Relaxed structures from a DFT study of SiH3 adsorbed on Mo(110) precovered with 2.3 (Cp) per nm²

They can include metastable forms and reference structures, such as a clean host or a free molecule. Learned potentials proposed many of the starting structures, and made any amorphous part.

A slab (C20H23Mo100Si), relaxed in rev-vdW-DF2 with the first 50 atoms held:
144
Lattice="13.6343 0 0 -4.5448 12.8545 0 0 0 22.5" pbc="T T F"
Mo 0 0 6
Mo 2.727 0 6
Mo 5.454 0 6
Mo 8.181 0 6
Mo 10.907 0 6
Mo -0.909 2.571 6
Mo 1.818 2.571 6
Mo 4.545 2.571 6
Mo 7.272 2.571 6
Mo 9.998 2.571 6
Mo -1.818 5.142 6
Mo 0.909 5.142 6
Mo 3.636 5.142 6
Mo 6.363 5.142 6
Mo 9.089 5.142 6
Mo -2.727 7.713 6
Mo 0 7.713 6
Mo 2.727 7.713 6
Mo 5.454 7.713 6
Mo 8.181 7.713 6
Mo -3.636 10.284 6
Mo -0.909 10.284 6
Mo 1.818 10.284 6
Mo 4.545 10.284 6
Mo 7.272 10.284 6
Mo 0.909 1.286 8.226
Mo 3.636 1.286 8.226
Mo 6.363 1.286 8.226
Mo 9.089 1.286 8.226
Mo 11.816 1.286 8.226
Mo 0 3.856 8.226
Mo 2.727 3.856 8.226
Mo 5.454 3.856 8.226
Mo 8.181 3.856 8.226
Mo 10.907 3.856 8.226
Mo -0.909 6.427 8.226
Mo 1.818 6.427 8.226
Mo 4.545 6.427 8.226
Mo 7.272 6.427 8.226
Mo 9.999 6.427 8.226
Mo -1.818 8.998 8.226
Mo 0.909 8.998 8.226
Mo 3.636 8.998 8.226
Mo 6.363 8.998 8.226
Mo 9.089 8.998 8.226
Mo -2.727 11.569 8.226
Mo 0 11.569 8.226
Mo 2.727 11.569 8.226
Mo 5.454 11.569 8.226
Mo 8.181 11.569 8.226
Mo 4.542 2.559 10.449
Mo 9.99 2.561 10.405
Mo 3.655 5.125 10.444
Mo 11.805 5.128 10.444
Mo 6.361 5.174 10.439
Mo 0.005 7.721 10.434
Mo 5.475 7.726 10.443
Mo 1.821 10.258 10.432
Mo 7.263 10.31 10.42
Mo -1.845 12.837 10.417
Mo 0.905 12.845 10.45
Mo 3.613 12.845 10.439
Mo -4.531 12.851 10.424
Mo 10.906 0.001 10.478
Mo -0.891 2.565 10.46
Mo 1.815 2.569 10.455
Mo 7.28 2.575 10.477
Mo 0.914 5.146 10.489
Mo 9.073 5.145 10.469
Mo -2.707 7.698 10.462
Mo 2.746 7.693 10.477
Mo 8.201 7.721 10.47
Mo -0.918 10.293 10.462
Mo 4.539 10.281 10.451
Mo 9.971 10.277 10.463
Mo 11.815 1.297 12.531
Mo 3.663 1.25 12.567
Mo 5.475 3.844 12.588
Mo 8.175 3.89 12.552
Mo 10.936 3.884 12.591
Mo 1.819 6.441 12.56
Mo -1.817 9.021 12.558
Mo 0.929 8.993 12.561
Mo 6.355 9.007 12.585
Mo 9.135 8.981 12.552
Mo -0.007 11.575 12.568
Mo 2.733 11.577 12.618
Mo 5.42 11.595 12.64
Mo 6.365 1.224 12.731
Mo 0.912 1.263 12.69
Mo 9.101 1.318 12.688
Mo -0.044 3.87 12.697
Mo 2.675 3.893 12.676
Mo 4.548 6.432 12.697
Mo 10.01 6.396 12.715
Mo -0.887 6.471 12.711
Mo 7.274 6.472 12.694
Mo 3.664 8.978 12.665
Mo -2.719 11.568 12.669
Mo 8.19 11.581 12.7
Si 4.13 2.758 14.481
H 5.49 3.749 14.455
H 2.827 3.913 14.535
C 12.029 4.115 14.647
C 10.789 4.975 14.646
C 12.821 0.467 14.651
C 6.551 7.929 14.656
C 5.339 8.805 14.666
C 3.718 11.843 14.665
C 4.924 12.701 14.731
C 2.541 12.773 14.658
C 0.536 1.027 14.839
C 7.637 1.295 14.756
C -0.457 5.048 14.76
C 11.258 6.377 14.766
C 6.06 6.538 14.761
C 4.171 7.902 14.771
C -3.921 11.504 14.787
C -3.11 12.729 14.783
H 11.935 1.056 14.938
C 9.073 1.224 14.92
C 4.629 6.546 14.942
C 8.304 11.868 14.863
C -0.945 6.392 14.954
H 6.67 5.717 15.149
H 7.076 2.127 15.188
H 9.933 4.648 15.247
H 0.519 4.744 15.15
H 10.634 7.176 15.18
H 3.203 8.221 15.171
H 7.433 8.24 15.225
H -3.55 10.564 15.2
H 5.865 12.338 15.15
H 1.658 12.503 15.244
H -2.105 12.763 15.201
H 12.025 3.213 15.266
H 5.367 9.726 15.253
H 3.662 10.951 15.296
H 9.669 1.981 15.43
H 4.049 5.742 15.392
H -0.39 7.194 15.436
H 0.744 1.904 15.456
H 7.589 11.309 15.47
H 4.186 2.622 15.982

A slab (C20H23Mo100Si), relaxed in rev-vdW-DF2 with the first 50 atoms held:
144
Lattice="13.6343 0 0 -4.5448 12.8545 0 0 0 22.5" pbc="T T F"
Mo 0 0 6
Mo 2.727 0 6
Mo 5.454 0 6
Mo 8.181 0 6
Mo 10.907 0 6
Mo -0.909 2.571 6
Mo 1.818 2.571 6
Mo 4.545 2.571 6
Mo 7.272 2.571 6
Mo 9.998 2.571 6
Mo -1.818 5.142 6
Mo 0.909 5.142 6
Mo 3.636 5.142 6
Mo 6.363 5.142 6
Mo 9.089 5.142 6
Mo -2.727 7.713 6
Mo 0 7.713 6
Mo 2.727 7.713 6
Mo 5.454 7.713 6
Mo 8.181 7.713 6
Mo -3.636 10.284 6
Mo -0.909 10.284 6
Mo 1.818 10.284 6
Mo 4.545 10.284 6
Mo 7.272 10.284 6
Mo 0.909 1.286 8.226
Mo 3.636 1.286 8.226
Mo 6.363 1.286 8.226
Mo 9.089 1.286 8.226
Mo 11.816 1.286 8.226
Mo 0 3.856 8.226
Mo 2.727 3.856 8.226
Mo 5.454 3.856 8.226
Mo 8.181 3.856 8.226
Mo 10.907 3.856 8.226
Mo -0.909 6.427 8.226
Mo 1.818 6.427 8.226
Mo 4.545 6.427 8.226
Mo 7.272 6.427 8.226
Mo 9.999 6.427 8.226
Mo -1.818 8.998 8.226
Mo 0.909 8.998 8.226
Mo 3.636 8.998 8.226
Mo 6.363 8.998 8.226
Mo 9.089 8.998 8.226
Mo -2.727 11.569 8.226
Mo 0 11.569 8.226
Mo 2.727 11.569 8.226
Mo 5.454 11.569 8.226
Mo 8.181 11.569 8.226
Mo -0.007 0.019 10.434
Mo 5.464 0.015 10.45
Mo 1.829 2.546 10.427
Mo 7.263 2.585 10.443
Mo 9.993 2.554 10.45
Mo 3.633 5.125 10.442
Mo 9.092 5.109 10.424
Mo -1.822 5.152 10.436
Mo 5.454 7.71 10.427
Mo 8.171 7.706 10.45
Mo -0.907 10.302 10.426
Mo 3.624 12.852 10.426
Mo 4.548 2.568 10.451
Mo 12.716 2.586 10.466
Mo 0.904 5.133 10.469
Mo 6.367 5.143 10.481
Mo 0.012 7.716 10.475
Mo 2.747 7.7 10.457
Mo 10.898 7.72 10.456
Mo 1.802 10.29 10.46
Mo 4.532 10.291 10.466
Mo 7.28 10.256 10.465
Mo 9.996 10.284 10.498
Mo -1.809 12.839 10.469
Mo 6.36 12.837 10.451
Mo 0.916 1.324 12.539
Mo 7.336 6.427 12.543
Mo 3.63 9.024 12.549
Mo 6.324 1.263 12.595
Mo 9.124 1.313 12.582
Mo 0.036 3.852 12.571
Mo 2.768 3.871 12.616
Mo 9.995 6.459 12.557
Mo -1.774 9.02 12.594
Mo 0.96 8.973 12.558
Mo 6.405 9.059 12.623
Mo 5.418 11.545 12.595
Mo -2.791 11.563 12.6
Mo 8.185 11.66 12.647
Mo 3.648 1.245 12.659
Mo 11.791 1.313 12.692
Mo 8.223 3.835 12.67
Mo 5.427 3.883 12.673
Mo 10.949 3.887 12.685
Mo -0.821 6.384 12.693
Mo 1.863 6.391 12.712
Mo 4.591 6.487 12.691
Mo -0.033 11.539 12.678
Mo 2.723 11.603 12.693
Mo 9.074 8.931 12.892
H -0.873 6.55 14.543
Si -2.379 7.434 14.466
H -1.699 8.974 14.459
C 6.822 10.656 14.514
C 6.506 0.04 14.627
C 8.97 2.47 14.626
C 3.86 4.152 14.642
C 2.626 5.022 14.646
C 4.122 0.1 14.742
C 5.32 0.968 14.651
C 10.159 1.543 14.657
C 9.514 3.843 14.742
C 5.019 5.076 14.746
C 7.454 9.277 14.682
C 9.155 10.925 14.743
C 1.414 11.52 14.736
C 11.352 2.406 14.772
C 3.106 6.421 14.752
C 7.888 11.655 14.776
C 10.939 3.78 14.934
C 4.542 6.427 14.93
C -0.014 11.584 14.924
C 8.89 9.489 14.965
H 5.838 10.846 14.983
H 3.161 0.452 15.134
H 8.937 4.687 15.127
H 1.995 10.687 15.142
H -3.558 11.377 15.142
H 7.38 0.306 15.229
H 12.305 2.067 15.19
H 8.092 2.201 15.222
H 1.77 4.706 15.249
H 5.981 4.77 15.167
H 2.491 7.221 15.175
H 10.091 0.628 15.256
H 5.381 1.857 15.287
H 3.84 3.257 15.272
H 6.945 8.497 15.259
H 11.546 4.562 15.386
H 5.095 7.218 15.433
H -0.618 10.799 15.375
H 7.725 12.536 15.399
H 9.393 8.944 15.767
H -2.562 7.405 15.962

A slab (C20H23Mo100Si), relaxed in rev-vdW-DF2 with the first 50 atoms held:
144
Lattice="13.6343 0 0 -4.5448 12.8545 0 0 0 22.5" pbc="T T F"
Mo 0 0 6
Mo 2.727 0 6
Mo 5.454 0 6
Mo 8.181 0 6
Mo 10.907 0 6
Mo -0.909 2.571 6
Mo 1.818 2.571 6
Mo 4.545 2.571 6
Mo 7.272 2.571 6
Mo 9.998 2.571 6
Mo -1.818 5.142 6
Mo 0.909 5.142 6
Mo 3.636 5.142 6
Mo 6.363 5.142 6
Mo 9.089 5.142 6
Mo -2.727 7.713 6
Mo 0 7.713 6
Mo 2.727 7.713 6
Mo 5.454 7.713 6
Mo 8.181 7.713 6
Mo -3.636 10.284 6
Mo -0.909 10.284 6
Mo 1.818 10.284 6
Mo 4.545 10.284 6
Mo 7.272 10.284 6
Mo 0.909 1.286 8.226
Mo 3.636 1.286 8.226
Mo 6.363 1.286 8.226
Mo 9.089 1.286 8.226
Mo 11.816 1.286 8.226
Mo 0 3.856 8.226
Mo 2.727 3.856 8.226
Mo 5.454 3.856 8.226
Mo 8.181 3.856 8.226
Mo 10.907 3.856 8.226
Mo -0.909 6.427 8.226
Mo 1.818 6.427 8.226
Mo 4.545 6.427 8.226
Mo 7.272 6.427 8.226
Mo 9.999 6.427 8.226
Mo -1.818 8.998 8.226
Mo 0.909 8.998 8.226
Mo 3.636 8.998 8.226
Mo 6.363 8.998 8.226
Mo 9.089 8.998 8.226
Mo -2.727 11.569 8.226
Mo 0 11.569 8.226
Mo 2.727 11.569 8.226
Mo 5.454 11.569 8.226
Mo 8.181 11.569 8.226
Mo 1.836 2.566 10.439
Mo 4.544 2.565 10.449
Mo 10.003 2.571 10.42
Mo 11.791 5.139 10.428
Mo 6.374 5.151 10.413
Mo -0.011 7.696 10.435
Mo 10.904 7.713 10.449
Mo -3.63 10.287 10.449
Mo 1.812 10.275 10.407
Mo -4.538 12.849 10.432
Mo -1.842 12.847 10.413
Mo 3.63 12.838 10.447
Mo -0.889 2.568 10.469
Mo 7.28 2.566 10.491
Mo 0.906 5.125 10.472
Mo 3.638 5.149 10.476
Mo 9.072 5.147 10.468
Mo 2.714 7.722 10.465
Mo 5.471 7.696 10.456
Mo 8.188 7.737 10.453
Mo -0.902 10.286 10.472
Mo 4.559 10.262 10.463
Mo 7.267 10.292 10.466
Mo 0.904 12.849 10.451
Mo 6.363 12.853 10.485
Mo 3.69 8.972 12.54
Mo -0.007 11.625 12.541
Mo 3.668 1.277 12.569
Mo 11.805 1.347 12.569
Mo 8.213 3.835 12.553
Mo 0.001 3.864 12.579
Mo 5.479 3.873 12.595
Mo 10.926 3.871 12.553
Mo 4.511 6.446 12.561
Mo -0.905 6.453 12.619
Mo 9.075 8.954 12.604
Mo -2.707 11.578 12.645
Mo 2.75 11.592 12.579
Mo 6.372 1.221 12.741
Mo 0.917 1.276 12.679
Mo 9.118 1.314 12.722
Mo 2.658 3.904 12.71
Mo 1.776 6.444 12.71
Mo 7.246 6.385 12.67
Mo 9.968 6.448 12.664
Mo -1.769 8.973 12.657
Mo 0.949 9.038 12.678
Mo 6.4 8.995 12.712
Mo 5.421 11.544 12.694
Mo 8.211 11.611 12.677
Si 4.15 2.793 14.486
H 5.445 3.871 14.465
C 12.935 0.635 14.64
H 2.83 3.926 14.561
C 0.256 6.724 14.644
C -0.983 7.582 14.642
C 9.174 7.821 14.634
C 7.924 8.666 14.638
C 3.772 11.783 14.634
C 8.714 6.412 14.728
C 1.407 7.655 14.742
C 6.787 7.724 14.746
C -0.513 8.989 14.723
C 2.556 12.674 14.652
C 4.947 12.684 14.747
C 7.601 1.209 14.786
C -3.885 11.601 14.769
C 8.348 12.027 14.819
C -3.036 12.796 14.799
C 0.663 1.119 14.859
H 12.076 1.274 14.923
C 7.285 6.384 14.92
C 0.922 9.009 14.91
C 9.038 1.186 14.954
H 9.342 5.605 15.122
H -1.128 9.795 15.138
H 7.011 2.011 15.238
H 0.256 5.813 15.249
H 2.369 7.352 15.166
H 5.813 8.016 15.151
H -3.565 10.655 15.211
H 3.751 10.864 15.229
H 5.889 12.348 15.183
H 1.687 12.362 15.24
H -2.016 12.794 15.182
H -1.812 7.262 15.28
H 9.998 8.146 15.279
H 7.923 9.559 15.266
H 0.928 2.044 15.371
H 6.726 5.561 15.359
H 1.471 9.804 15.413
H 9.608 1.96 15.466
H 7.629 11.534 15.478
H 4.213 2.628 15.983
